crystal	space group	method	mean Hf–neighbor distance (14 nearest neighbors) [Å]	mean Zr–neighbor distance (14 nearest neighbors) [Å]
Sc3HfZr2Ir6	C2/m	r2SCAN	3.002	3.009